[HSE06 (relaxed in HSE06)] N on O's site in amorphous InGaZnO4 (cooled at 270 K/ps), at an O site originally bonded to Zn at 1.93 Å, In at 2.06 Å, In at 2.13 Å (remark: a learned potential made the glass; not checked against measurements, and a related check on crystals missed; one site in one model; includes a lasting rearrangement of the glass): donor ionization energy (+/0) = 0.97 eV, (+/-) thermodynamic transition level above the valence band edge = 2.05 eV, (+/0) thermodynamic transition level above the valence band edge = 1.54 eV
[PBEsol ΔSCF on r²SCAN+rVV10 geometries] α-cristobalite SiO₂(101) with 4.9 Q³ silanols/nm², Si atom (in a molecule with no bond to the surface; bonded to H and 3 N) of intact adsorbed SiH(NMe2)3, coverage 0.61 per nm² (remark: not checked against measurements): core-level Si 2p3/2 binding-energy shift (relative to Si bonded to H and 3 N in gaseous SiH(NMe2)3) = 0.04 eV